First-principles data

Hf4W (I4/m); PET-OMat-S (machine-learned potential); lowest q = 0 optical phonon frequency ν_opt (minus sign if imaginary): 47.41 cm^-1
hafnium aluminum boride (Hf3Al2B4) (R32), +0.8% uniaxial strain along [1-100]; DFT (PBEsol); electronic DOS in a window of about ±0.2 eV centered on the Fermi energy: 0.127 states/eV per atom; strain energy per atom: 0.707 meV/atom; σ (uniaxial, tension positive): 2.289 GPa
HfTeH2 (R3m); TM; formation energy: -0.62 eV atom⁻¹
Mg2Cd4S3Se3 (P3m1), +2% biaxial strain in the (0001) plane; DFT (PBEsol); calculated bandgap energy: 1.07 eV